Computed values

r²SCAN predicts that H_i in a-In-Ti-O (In:Ti = 5:1) (q = -1, hydroxyl with O–Ti = 1.93 Å and O–In = 2.17 Å, next O at 1.53 Å from H) (remark: a learned potential made the glass; this method's wavenumbers just missed their lab check) has a harmonic wavenumber of the O–H stretching mode of 2692 cm^-1, an O-H bond length of 1.015 Å and a Bader charge of H of 0.64 e.